With PBEsol, we obtain for SiGe<sub>7</sub> (space group P-4m2, no. 115) a K<sub>0</sub> of 72 GPa. With HSE06, we obtain for TlCuTiTe3 (space group P21/m) a formation energy per atom of -0.59 eV/atom. With r2SCAN, we obtain for Ca2Ni6Cu3Ag (space group Imm2) (-1.5% uniaxial strain along [001]) a largest Ca–ligand distance in the first coordination shell of 3.265 Å and an average strain perpendicular to the loading direction of 0.435 %. With PBEsol, we obtain for MgZnSSe (space group Pm) (+1.6% biaxial strain in the (001) plane) a low-frequency dielectric constant of 8.6.